formula	symmetry	case	theory	remark	result
Sb	-	(0001) film, thickness ≈ 15 Å	GGA-PBEsol	doubtful	D(E) averaged from about 0.2 eV below to about 0.2 eV above E$_F$ 0.128 states/eV per atom
WC(001) surface	Cmcm	4.5-Å-thick slab	GGA-PBE	-	D(E) averaged from about 0.2 eV below to about 0.2 eV above E$_F$ 0.705 states/eV per atom
W$_2$NbSi$_6$(001) surface	Fmmm	20.5-Å-thick slab	GGA-PBEsol	-	D(E) averaged from about 0.2 eV below to about 0.2 eV above E$_F$ 0.398 states/eV per atom
gamma-CuTi(100) surface	P4/nmm	9.4-Å-thick slab	RPBE	-	D(E) averaged from about 0.2 eV below to about 0.2 eV above E$_F$ 0.915 states/eV per atom
β-Sn	I41/amd	(001) surface, 12.1 Å film	GGA-PBE	-	D(E) averaged from about 0.2 eV below to about 0.2 eV above E$_F$ 0.540 states/eV per atom
Fe$_2$Si(001) surface	I4/mmm	17.6-Å-thick slab	GGA-PBEsol	-	D(E) averaged from about 0.2 eV below to about 0.2 eV above E$_F$ 0.885 states/eV per atom; spin polarization near the Fermi level -9.49 %; maximum local spin moment 2.186 μB
CrTiSb$_2$	-	(10-10) film, thickness ≈ 14 Å	r²SCAN	doubtful	D(E) averaged from about 0.2 eV below to about 0.2 eV above E$_F$ 0.439 states/eV per atom; spin polarization near the Fermi level -24.01 %; maximum local spin moment 3.194 μB
1T-CoTe$_2$	-	sheet, 3-layer stack	GGA-PBE	-	D(E) averaged from about 0.2 eV below to about 0.2 eV above E$_F$ 0.607 states/eV per atom
rocksalt NiO(001) surface	-	8.4-Å-thick slab	RPBE	not the ground state	D(E) averaged from about 0.2 eV below to about 0.2 eV above E$_F$ 0.425 states/eV per atom; spin polarization near the Fermi level -2.42 %; maximum local spin moment 1.549 μB
beta-Co(111) surface	-	10.0-Å-thick slab	GGA-PBE	doubtful	D(E) averaged from about 0.2 eV below to about 0.2 eV above E$_F$ 2.559 states/eV per atom
Co$_2$BaAs$_2$	I4/mmm	-	GGA-PBEsol	-	D(E) averaged from about 0.2 eV below to about 0.2 eV above E$_F$ 0.940 states/eV per atom; spin polarization near the Fermi level 5.95 %; maximum local spin moment 0.054 μB
L12 Pt$_3$Mn(111) surface	-	11.2-Å-thick slab	r²SCAN	doubtful	D(E) averaged from about 0.2 eV below to about 0.2 eV above E$_F$ 0.728 states/eV per atom
Zr$_3$Nb$_2$HfC$_3$N$_3$(10$\bar{1}$0) surface	P31m	9.5-Å-thick slab	GGA-PBE	-	D(E) averaged from about 0.2 eV below to about 0.2 eV above E$_F$ 0.464 states/eV per atom
WP2	C2/m	(100) surface, 3.7 Å film	GGA-PBE	-	D(E) averaged from about 0.2 eV below to about 0.2 eV above E$_F$ 0.579 states/eV per atom
ordered Hf$_{0.5}$Ti$_{0.5}$Si(100) surface	Pmn2$_1$	7.4-Å-thick slab	vdW-DF-cx	-	D(E) averaged from about 0.2 eV below to about 0.2 eV above E$_F$ 0.582 states/eV per atom
1T-CrTe2	P-3m1	-	rev-vdW-DF2	-	D(E) averaged from about 0.2 eV below to about 0.2 eV above E$_F$ 0.508 states/eV per atom; ⟨v$_F$⟩ 5.170 10⁵ m/s; spin polarization near the Fermi level 48.85 %; maximum local spin moment 2.671 μB